Calculated properties

Ca4SiGeO8 (space group Cmmm) by hybrid DFT (HSE06) => average distance between Ge and its 6 nearest neighbours 1.874 angstrom
cubic strontium titanium oxide, neutral lithium interstitial, 40-atom cell, from the pure elements by r2SCAN+D3(BJ)-ATM (remark: doubtful: the cell's symmetry or starting geometry may have kept it from a lower structure) => ΔEf 0.9 eV
Mo5Ir4Ni (space group P4/mmm), (101) surface, 10.8 Å film by HISS => calculated Eg 0.0 eV
SrAg4Ge2 (space group Cmmm) by HISS => calculated Eg 0.0 eV
ordered Na0.25Li0.75BC (space group P-6m2) by hybrid DFT (HSE06) => cell volume per atom 8 A^3/atom
Pt1 S6 Ta2 (space group C2/m), selenium-for-sulfur substitution (site 2 of 3), 1 in 18 by BEEF-vdW => density of states N(E) averaged over approximately EF ± 0.4 eV 0.122 states/eV per atom
Ge2 Pt1 Ti6 (space group P-62m), neutral vacancy on the titanium sublattice (13-fold site), 27-atom cell by DFT (PBEsol) => density of states N(E) averaged over approximately EF ± 0.4 eV 1.109 states/eV per atom
Te3As4 (space group R-3m) by DFT (LDA) (remark: doubtful) => density of states N(E) averaged over approximately EF ± 0.4 eV 0.235 states/eV per atom
As2 N1 Ni2 Sr2(010) (space group C2/m), 4.0 Å film by DFT (r2SCAN) => average distance from each atom to its closest neighbor 2.086 angstrom, film thickness (nucleus to nucleus) 2.245 angstrom, shortest nearest-neighbor distance 1.734 angstrom
Ca1 In6 Pd6 (space group C2/m) by WC => density of states N(E) averaged over approximately EF ± 0.4 eV 0.468 states/eV per atom
Al3 Cu1 Hf2 Ni1 Pd1 Zr1 (space group Pm) by rVV10 => calculated Eg 0.0 eV
Sr4GeTeI2 (space group P2/m), neutral Ge-on-I antisite (site 1 of 2), 32-atom cell by DFT (PBEsol) (remark: doubtful: the moment doesn't fit the electron count, so bands are partly filled on this k-mesh) => calculated maximum bandgap in the neighbourhood of the Fermi energy 0.241 eV, calculated energy of the lowest unoccupied state relative to the highest occupied state 0.000 eV
double perovskite Bi2MnNiO6 (space group P2_1/c), neutral antisite manganese on the nickel sublattice, 40-atom cell by DFT (r2SCAN) => total spin magnetic moment of the cell 23 μB, largest on-site spin moment 3.894 μB
Ag1 Al1 Ga3(10-10) (space group P6_3mc), 5.1 Å film by WC (remark: doubtful) => density of states N(E) averaged over approximately EF ± 0.2 eV 0.334 states/eV per atom
Co1 In8 (space group P31m), neutral vacancy on the indium sublattice (next to 9 In), 27-atom cell by hybrid DFT (HSE06) => density of states N(E) averaged over approximately EF ± 0.4 eV 0.445 states/eV per atom
Al3 S6 Y2 (space group C2) by DFT (PBEsol) => E_f -1.3 eV atom⁻¹
Al3 Cr1 Ge2 La3(10-10) (space group P-62m), 12.4 Å film by DFT (PBEsol) => work function 2.8 eV
Ge3SiC (space group Cm), (010) surface, 7.3 Å film by hybrid DFT (HSE06) => calculated minimum direct band gap 0.860 eV
Nb2 Pd1 Zr2 (space group I4/mmm) by mBEEF => density of states N(E) averaged over approximately EF ± 0.4 eV 0.882 states/eV per atom
Cu1 Hf1 Si4 Zr1, film with its surfaces parallel to the (001) planes, about 7 Å thick (on the ordered crystal's own axes) by DFT (PBEsol) => work function 4.4 eV
F1 Ga1 S1 (space group R3m) by r2SCAN+D3(BJ) => cell volume per atom 19 A^3/atom
ZrVGe (space group I4/mmm), (001) surface, 21.6 Å film by DFT (LDA) => density of states N(E) averaged over approximately EF ± 0.2 eV 0.678 states/eV per atom
Ta4NbW (space group P4/mmm) by PET-OMat-S (machine-learned potential) => E_f 0.0 eV atom⁻¹
ordered SrYAuSe1.5S1.5 (space group Pm) by hybrid DFT (HSE06) => calculated Eg 1.4 eV